Calculations on TaSiC2 in Cm with OFR2 yield a mean density of states in a window of roughly ±0.4 eV centred on EF of 0.319 states/eV per atom.
With SCAN+rVV10, we obtain for HfTiCr4 in F-43m a mean density of states in a window of roughly ±0.4 eV centred on EF of 0.670 states/eV per atom.
Calculations on a Nb_Al center in L21 TiCo2Al (doped with 25% niobium) with r2SCAN+rVV10 yield a mean density of states in a window of roughly ±0.4 eV centred on EF of 0.396 states/eV per atom, a spin polarization near the Fermi level of 87.39 %, a total spin magnetic moment of the cell of 5.979 μB and a highest spin magnetic moment among all atomic sites of 1.107 μB.
With HSE06, we obtain for a v_Ti^0 center (site 3 of 4) in ZrTi4VN6 in P1 (simulation box of 36 atoms) a mean density of states in a window of roughly ±0.4 eV centred on EF of 0.283 states/eV per atom.
With r2SCAN+rVV10, we obtain for a N_i^0 center in VNi6In in P4/mmm (simulation box of 32 atoms) a mean density of states in a window of roughly ±0.4 eV centred on EF of 0.679 states/eV per atom.
Calculations on a Hf_Zr center in Zr2AuGe2 in P4/mbm (1-in-12 replacement) with optB88-vdW yield a mean density of states in a window of roughly ±0.4 eV centred on EF of 0.421 states/eV per atom.
Calculations on a neutral B interstitial in Pt2Ni6Ge3Si5 in Pm (32-atom cell) with r2SCAN yield a mean density of states in a window of roughly ±0.4 eV centred on EF of 0.310 states/eV per atom.
Calculations on a neutral N interstitial in V2AlC MAX phase in P63/mmc (32-atom cell) with PBEsol yield a mean density of states in a window of roughly ±0.4 eV centred on EF of 0.539 states/eV per atom.
Calculations on a Pb_Sn center (next to 6 S) in NbSnS3Se in P3m1 (1-in-6 replacement) with HSE06+D3(BJ) yield a mean density of states in a window of roughly ±0.4 eV centred on EF of 0.302 states/eV per atom.
With PBEsol, we obtain for a Co_Ni center in RhNiSi2 in P4mm (doped with 25% cobalt) a mean density of states in a window of roughly ±0.4 eV centred on EF of 0.533 states/eV per atom.
With r2SCAN, we obtain for Pt4NiPd3Ge4 in I-42m a mean density of states in a window of roughly ±0.4 eV centred on EF of 0.220 states/eV per atom.
Calculations on a Zn_Y^0 center in YPt2Zn in P4/mmm (simulation box of 32 atoms) with r2SCAN+SOC yield a mean density of states in a window of roughly ±0.4 eV centred on EF of 0.265 states/eV per atom.